DFT results

r2SCAN+rVV10 gives HfO2 (polar orthorhombic Pca2₁) doped with Y on 12.5% of the cation sublattice and charge-balanced by vacancies on 3.12% of O sites ((111) film, biaxial strain ε = -2%, one quasi-random cation arrangement in a Hf28Y4O62 cell) an effective coordination number of Y of 6.8, an average bond length lav of Y of 2.276 Å, an effective coordination number of Hf of 6.6, an average bond length lav of Hf of 2.115 Å, an effective coordination number of O of 3.4 and an average bond length lav of O of 2.128 Å.

r2SCAN+rVV10 predicts that P21/c Hf0.5Zr0.5O2 with 6.25% of the cations replaced by Y and 6.25% by P (stress-free, Hf14Zr14Y2P2O64 SQS supercell, one configuration) has an effective coordination number of Y of 6.0, an average bond length lav of Y of 2.235 Å, an effective coordination number of Hf of 6.4, an average bond length lav of Hf of 2.114 Å, an effective coordination number of Zr of 6.5 and an average bond length lav of Zr of 2.135 Å.